DFT results

When tetragonal AgCaF$_{4}$ (I4/mcm) is calculated with r2SCAN shifted to the HSE06 gap, the real part of the refractive index at 589 nm with the electric field perpendicular to c is 1.64 and the index of refraction along c at a wavelength of 589 nm is 1.78. When triclinic C$_{16}$H$_{26}$NiO$_{2}$S$_{4}$ (P$\bar{1}$) is calculated with r2SCAN+rVV10 shifted to the HSE06 gap, the refractive index n for 589 nm light polarised at 32° to the c axis is 1.62, the principal refractive index at 589 nm (36° from a) is 1.85 and the refractive index n at 39° from [010] (λ = 589 nm) is 1.91.